{"formula": "O6 Pb2 Ti1", "sg": "P4_2/mnm, No. 136", "xc": "r2SCAN+U+rVV10", "ρ_calc [g/cc]": 8.13, "energy relative to competing phases [meV per atom]": 41}
{"formula": "ScRu3Au", "sg": "Pbcm", "xc": "r²SCAN", "formation energy [eV/atom]": -0.29}
{"formula": "S5 Sb2 Si1", "sg": "C2, No. 5", "xc": "r2SCAN+rVV10", "formation energy [eV/atom]": -0.42}
{"formula": "Al1 Ni3 Sn1", "sg": "P-3m1, No. 164", "xc": "r²SCAN", "ρ_calc [g/cc]": 7.87, "energy relative to competing phases [meV per atom]": 44, "cohesive energy (E_coh) [eV/atom]": 4.52, "DOS at EF [per eV per atom]": 0.48}
{"formula": "Ge1 Mg1 O3", "sg": "R-3c, No. 167", "xc": "r²SCAN", "ρ_calc [g/cc]": 4.42, "energy relative to competing phases [meV per atom]": 211, "cohesive energy (E_coh) [eV/atom]": 4.96, "observed": "Ge1 Mg1 O3 (ilmenite, R-3): density = 4.97 g/cm³"}
{"formula": "F5 Mn1 Sb1 Sr3", "sg": "P6_3mc, No. 186", "xc": "r2SCAN+U", "volume [A^3/atom]": 19.7}
{"formula": "Ca2 O4 Si1", "sg": "C2/c, No. 15", "xc": "r²SCAN", "modulus of elasticity in shear [GPa]": 51, "modulus of elasticity in tension [GPa]": 130, "observed": "Ca2 O4 Si1 (phase not stated): Young's modulus = 140 GPa"}
{"formula": "Hf1 K2 Pt3 S4 Te2", "sg": "C2/m, No. 12", "xc": "r2SCAN+rVV10", "calculated VBM–CBM gap [eV]": 0.99}
{"formula": "SrYMgZr2N5", "sg": "R3m", "case": "(11-20) surface", "xc": "r²SCAN", "γ_surf [J m-2]": 1.92}
{"formula": "F2 N1 Ru1", "sg": "Pmma, No. 51", "xc": "r2SCAN+rVV10", "formation energy [eV/atom]": -1.11}
{"formula": "Fe3O2F4", "sg": "P42/mnm", "xc": "r²SCAN", "formation energy [eV/atom]": -2.19}
{"formula": "Mo5 P3", "sg": "P2_1/m, No. 11", "xc": "r2SCAN+rVV10", "formation energy [eV/atom]": -0.52}